First-principles data

amorphous phase of In-Ga-Zn-O with 1:1:2 cation stoichiometry, O atom (bonded to 1 In, 2 Ga and 1 Zn at 1.85 to 2.31 Å), defect-free, quenched sample 3 / r2SCAN with semicore states (remark: such values missed their lab check; a learned potential made the glass) / ¹⁷O C_Q: 3.29 MHz
isolated neutral Kr–Ag diatomic system, lowest electronic state found, spin-unrestricted / scalar-relativistic r2SCAN / net unpaired electron count at an internuclear distance of 1.4 Å: 1 / net unpaired electron count at an internuclear distance of 1.5 Å: 1 / net unpaired electron count at an internuclear distance of 1.6 Å: 1 / net unpaired electron count at an internuclear distance of 1.8 Å: 1 / net unpaired electron count at an internuclear distance of 2 Å: 1 / net unpaired electron count at an internuclear distance of 2.2 Å: 1